crystal & space group & case & theory & remark & result & measured \\
\hline
Cl6Cs2GeHg & #38 & - & DFT (PBEsol) & without LO-TO splitting & top zone-centre optical mode 220 cm-1 & - \\
CaO7Sr2Zr2 & #107 & on the lattice of Sr2CaTi2O7 & DFT (PBE) & - & harmonic mean of the directional hole effective masses 1.325 m_0 & - \\
NiPtAg6Cu8 & Pm & +2.4% biaxial strain in the (010) plane & EAM (force field) & - & total energy per atom referenced to zero strain 8.683 meV atom⁻¹; mean in-plane normal stress in the tension-positive convention 4.020 GPa & - \\
RuNiSi4 & R-3m & at 2 GPa & DFT (PBEsol) & - & average volume per atom 13.8 Å³/atom & - \\
AlCHfW & #187 & at 8 GPa & DFT (PBEsol) & - & mean density of states in a window of roughly ±0.2 eV centred on EF 0.532 states/eV per atom & - \\
ordered Sn0.25Si0.75 & #156 & - & DFT (PBE) & - & calculated density 3.521 g/cm³; average nearest-neighbour interatomic distance 2.436 Å; lattice parameter a 4.052 Å; c-axis length 6.731 Å; average of the 4 shortest interatomic distances from the Sn site 2.566 Å & - \\
Pb2Si3C3Sn2 & R3m & - & PET-OMat-S (machine-learned potential) & - & average volume per atom 18.6 Å³/atom & - \\
NbSiC2 & P3m1 & -1% uniaxial strain along [11-20] & DFT (PBEsol) & - & mean density of states in a window of roughly ±0.4 eV centred on EF 0.250 states/eV per atom; total energy per atom referenced to zero strain 1.171 meV atom⁻¹; uniaxial stress (tension positive) -2.893 GPa & - \\
S3Se3Sn2Zr & #156 & - & rev-vdW-DF2 & - & harmonic mean of the directional hole effective masses 0.609 m_0 & - \\
CoRu & #166 & - & revPBE & - & net magnetic moment μ 0.00 Bohr magnetons per atom & - \\
ordered W0.5Mo0.5S2 & - & 2D sheet, +1% biaxial strain in its plane & HSE06@PBE & - & calculated minimum direct energy gap 2.149 eV & - \\
HfZrBi2ICl & - & sheet & rev-vdW-DF2 & - & vacuum work function 4.54 eV & - \\
O3Si2Te & #5 & - & DFT (PBE) & - & effective mass of electrons 0.50 m_0 & - \\
Li2VSe2 & P-4m2 & - & PET-OMat-S (machine-learned potential) & - & average volume per atom 21.4 Å³/atom & - \\
α-tantalum metal & - & - & DFT (PBE) & - & bulk modulus B 195 GPa & bulk modulus 196.3 GPa \\
AlNbO4 & P21/c & at 6 GPa & r2SCAN meta-GGA & doubtful & effective mass of electrons 1.10 m_0 & - \\